DFT results

formula & symmetry & method & remark & ΔEf [eV per atom] \\
\hline
tungsten trisulfide & P4/ncc & GGA-PBEsol & - & -0.35 \\
In3CuAs2Se2 & P-4m2 & r²SCAN & - & -0.47 \\
BGa3Al4N8 & P3m1 & r²SCAN & - & -1.08 \\
ZrCuGeSi & P4/nmm & HSE & - & -0.55 \\
ScPt2Zn & P4/mmm & GGA-PBEsol & - & -0.95 \\
Ba2LaLuPd4P4 & C2/m & MACE-MPA-0 (machine-learned potential) & - & -1.12 \\
InSi5 & P4/mmm & optB88-vdW & - & 0.56 \\
Au3Zn2 & I4/mmm & r²SCAN & - & -0.19 \\
CrB-type YGe & Cmcm & GGA-PBEsol & - & -0.97 \\
MgMn3Se3Te & P3m1 & MACE-MPA-0 (machine-learned potential) & not the ground state & -0.56 \\
Zn4SnSe4Te & R3m & r²SCAN & doubtful: it includes the strain energy of another functional's geometry & -0.50 \\
Ni3CoMn2Sc2 & Fmmm & SevenNet-l3i5 (machine-learned potential) & doubtful: it relaxed to a cell whose proportions differ from the given one's by over 8% & -0.28 \\